First-principles data

defect chalcopyrite cadmium gallium sulfide in I-4; PBE+D3; B_0 42 GPa
PbCaTe2 in P4/mmm; DFT (PBE) (remark: without LO-TO splitting); highest Γ-point phonon frequency 142 1/cm
LiNiF3 in Pm-3m; DFT (r2SCAN) (remark: doubtful); calculated energy band gap 0.00 eV
GaIn3Se4 in P3m1, [0001] axis strained uniaxially by -1%; PBE+D3(BJ) (remark: without LO-TO splitting); highest Γ-point phonon frequency 257 1/cm
Hf4Co7Ge6 in Im-3m, at 2.5 GPa; DFT (PBEsol); unit cell dimension a 7.707 Å; mass density 11.33 g/cm3; mean distance to the closest neighbouring atom 2.470 Å; shortest bond length from Co to its first coordination sphere 2.387 Å; maximum distance from Co to its first-shell neighbors 2.444 Å; dilatation ΔV/V -1.244 %
1T-platinum(IV) sulfide; optB88-vdW; single-crystal elastic constant C33 31.98 GPa; single-crystal elastic constant C44 29.97 GPa; Poisson's ratio (Hill) 0.213
RuLi3C4 in Immm; DFT (PBEsol); atomic volume 10.2 A^3/atom
HgCd4S5 in Imm2; DFT (LDA) (remark: without LO-TO splitting); highest Γ-point phonon frequency 300 1/cm
Sn2Ge3Pb3 in P3m1; DFT (r2SCAN); atomic volume 32.8 A^3/atom
rutile-type zirconium oxide in P4_2/mnm; WC; m_h* (harmonic average over directions) 1.945 m0
YSc2N3 in P-3m1; SevenNet-l3i5 (machine-learned potential) (remark: without LO-TO splitting); highest Γ-point phonon frequency 632 1/cm
SnSi2Ge3 in Imm2, +1% uniaxial strain along [001]; GFN1-xTB (tight binding); wavenumber of the lowest-lying optical phonon at the Brillouin zone centre (negative if imaginary) 52.09 1/cm